Simulation summary

SCAN predicts that K2NaZrSeBrF4 in I4mm, tetragonal has a theoretical band gap Eg of 4.1 eV.